Calculated properties

r2SCAN+rVV10 run on Li2TlBr3 (P-4m2) finished: basal-plane hole effective mass = 1.1 m₀, mh* along c = 3.7 m₀
r²SCAN run on Hf2Mn3Ge (P6_3/mmc) finished: calculated SOC-corrected band gap = 0.00 eV
r²SCAN run on NbVW (Imma) finished: elastic constant C44 = 89.3 GPa, elastic constant C55 = 96.5 GPa, elastic constant C66 = 82.9 GPa
r²SCAN run on CaSiO3 (P2_1/m) finished: number of 3p electrons per silicon atom in filled states = 0.9, occupied Si 3p band center relative to the valence band maximum = -4.16 eV, number of 2p electrons per oxygen atom in filled states = 5.2, occupied O 2p band center relative to the valence band maximum = -2.39 eV